Calculated properties

When AgSn2Sb (R3m) is calculated with PET-OMAD-S (machine-learned potential), the bulk modulus K is 58 GPa.
When IrCu3 (Pmm2) is calculated with PBEsol, the density of states N(E) averaged over approximately E_F ± 0.2 eV is 0.699 states/eV per atom, the G_H is 58.23 GPa, the Hill Young's modulus E_H is 160.1 GPa, the isotropically averaged Drude plasma energy is 5.537 eV, the ρ_0λ averaged over transport directions is 7.928 10⁻¹⁶ Ω m² and the polycrystalline Poisson's ratio ν (Hill average) is 0.375.
We ran MACE-MPA-0 (machine-learned potential) on KInO2 (P6_3/mmc, no. 194) and found that its G_H is 42.25 GPa, its Hill Young's modulus E_H is 107.9 GPa, its elastic stiffness coefficient c11 is 162.3 GPa, its elastic stiffness coefficient c12 is 63.52 GPa, its elastic stiffness coefficient c13 is 34.77 GPa and its elastic stiffness coefficient c33 is 140.5 GPa.
We ran LDA on Ca4S3Se (P4/mmm, no. 123) and found that its calculated minimum direct energy gap is 1.970 eV.
When WMo2Mn (F-43m) is calculated with HSE06, the density of states N(E) averaged over approximately E_F ± 0.2 eV is 0.548 states/eV per atom, the average Fermi velocity is 4.299 10⁵ m/s, the G_H is 141.6 GPa, the Hill Young's modulus E_H is 364.9 GPa, the elastic stiffness coefficient c11 is 508.3 GPa and the elastic stiffness coefficient c12 is 178.1 GPa.
When Zn4InHg3Al4 (I4mm, no. 107) is calculated with PBEsol (remark: doubtful), the density of states N(E) averaged over approximately E_F ± 0.4 eV is 0.319 states/eV per atom.
When Sr3NF3 (Pm-3m) is calculated with PBEsol, the bulk modulus K is 65 GPa.
We ran r²SCAN on KCuCl2 (R-3m, no. 166) (+1% biaxial strain in the (0001) plane) and found that its atomic volume is 35.8 Å³/atom.